Calculated properties

β-Si₃N₄(0001) with 6.0 × 10¹⁴ cm⁻² OH and 6.0 × 10¹⁴ cm⁻² NH, reaction N-H* + Mo(C6H6)2 → N-Mo(C6H6)(C6H6·H)*, supercell area of 1.50 nm² by HSE06-D3(BJ)//r2SCAN+rVV10 (remark: r2SCAN+rVV10 missed its lab check on barriers; a higher saddle may lie on the way; a lower path may exist; a structure isn't fully relaxed; from a constrained structure, not a true saddle; its electronic state is in doubt; the path was followed in a higher electronic state; the saddle may be that of another motion; the slab has a lower form) -> ΔE‡ relative to the separated reactants 1.94 eV
a-Al₂O₃ (7.2 OH/nm²), reaction O-H* + MoOF4 → O-MoOF3* + HF at a full inhibitor layer of acetic acid (bound by AcOH + OH* → C2H3O2* + H2O; 5.4 per nm²), less one molecule per cell,, supercell area of 1.11 nm² by optB88-vdW//r2SCAN+rVV10 (remark: not checked against measurements; one patch of a glass that a learned potential made; the reference layer relaxed to a lower form; the slab has a lower form) -> ΔE‡ relative to the separated reactants 0.55 eV, activation barrier relative to the adsorbed state 1.58 eV, shift of the transition-state energy by the inhibitor, inhibited less uninhibited surface, each at its best site 1.76 eV, reaction energy with the products still adsorbed, referenced to the separated reactants 0.13 eV, overall reaction energy, separated reactants to separated products -0.19 eV
a-SiO₂ (4.1 OH/nm²), reaction O-H* + HfI4 → O-HfI3* + HI at a full inhibitor layer of (dimethylamino)trimethylsilane (bound by SiMe3(NMe2) + H* → SiC3H9* + C2H7N; 2.8 per nm²), supercell area of 1.45 nm² by rev-vdW-DF2//r2SCAN+rVV10 (remark: not checked against measurements; an unconfirmed saddle; one patch of a glass that a learned potential made; the slab has a lower form) -> ΔE‡ relative to the separated reactants 1.82 eV, activation barrier relative to the adsorbed state 2.19 eV, shift of the transition-state energy by the inhibitor, inhibited less uninhibited surface, each at its best site 2.40 eV
pristine W(110), reaction HfCl4 → HfCl3* + Cl* at a full inhibitor layer of trimethylamine (bound by NMe3 → C3H8N* + ½ H2; 3.4 per nm²), less one molecule per cell,, supercell area of 1.48 nm² by r2SCAN+rVV10 (remark: not checked against measurements; the inhibitors move aside, over an unknown barrier) -> ΔE‡ relative to the separated reactants -1.76 eV, shift of the transition-state energy by the inhibitor, inhibited less uninhibited surface, each at its best site 1.26 eV, reaction energy with the products still adsorbed, referenced to the separated reactants -1.84 eV
pristine Ru(0001), reaction Ru(C6H6)(chd) → Ru(chd)* + C6H6* (Ru(C6H6)(chd) = (benzene)(1,3-cyclohexadiene)ruthenium), supercell area of 1.01 nm² by RPBE//r2SCAN+rVV10 (remark: r2SCAN+rVV10 missed its lab check on barriers; a higher saddle may lie on the way; crowded by its periodic images; the saddle covers only part of the step) -> ΔE‡ relative to the separated reactants 0.72 eV
bare (100) face of TiN, reaction [C2H5O]* + MoO2Cl2 → Cl* + [C2H5O]MoO2Cl at a full inhibitor layer of ethanol (bound by EtOH → C2H5O* + ½ H2; 6.7 per nm²), supercell area of 1.78 nm² by r2SCAN+rVV10 (remark: not checked against measurements) -> ΔE‡ relative to the separated reactants 0.69 eV, reaction energy with the products still adsorbed, referenced to the separated reactants 0.29 eV, overall reaction energy, separated reactants to separated products 0.71 eV
amorphous Hf2Si2O5N2, reaction Hf-O + H2O → Hf-OH + H-O of one molecule with one Hf-O bond, at one 2.21 Å bond picked for a low transition state, with the attacked Hf bonded to 6 O, and the leaving O to 3 Hf at angles of 99° and 137° to the bond by r2SCAN+rVV10 (remark: barely checked against measurements; a learned potential made the glass; other bonds change too; probably about 0.2 eV too low, to judge by coupled cluster on molecules; the search is unsure in glasses with a metal; the attacked bond doesn't fully break) -> relative TS energy ΔETS (w.r.t. the gas-phase reactant and guest-free glass) -1.05 eV, Ea (from the molecule's lowest state next to the bond) 0.79 eV
Si₂₈B₂₄N₅₄C₈H₁₀ model of amorphous SiBCN with 8 at.% hydrogen, reaction B-N + HF → B-F + H-N of one molecule with one B-N bond, at one representative 1.51 Å bond, attacked B coordinated to 2 N and 1 C, leaving N coordinated to 1 B and 2 Si at 124° and 140° to that bond by rev-vdW-DF2 on r2SCAN+rVV10 geometries (remark: barely checked against measurements; the glass is a bond-switching model; this glass's gap and easiest reactions may be those of defects; probably about 0.2 eV too low, to judge by coupled cluster on molecules; the attacked bond doesn't fully break) -> relative TS energy ΔETS (w.r.t. the gas-phase reactant and guest-free glass) 0.82 eV, Ea (from the molecule's lowest state next to the bond) 0.42 eV
bare Cu(111), reaction HfCpCl3 → Hf(C5H5)Cl2* + Cl* (HfCpCl3 = trichloro(cyclopentadienyl)hafnium) at a full inhibitor layer of butanethiol (bound by BuSH → C4H9S* + ½ H2; 6.1 per nm²), 1.48 nm² cell by rev-vdW-DF2//r2SCAN+rVV10 (remark: not checked against measurements; a surface atom is drawn up, over an unknown barrier; from a constrained structure, not a true saddle; its electronic state is in doubt) -> ΔE‡ relative to the separated reactants 3.36 eV, activation barrier relative to the adsorbed state 3.71 eV, shift of the transition-state energy by the inhibitor, inhibited less uninhibited surface, each at its best site 3.93 eV
a-HfO₂ (6.7 OH/nm²), reaction O-H* + AlMe2(OiPr) → O-AlMe(OiPr)* + CH4 (AlMe2(OiPr) = isopropoxodimethylaluminium), supercell area of 1.19 nm² by HSE06-D3(BJ)//r2SCAN+rVV10 (remark: r2SCAN+rVV10 missed its lab check on barriers; one patch of a glass that a learned potential made) -> ΔE‡ relative to the separated reactants -1.75 eV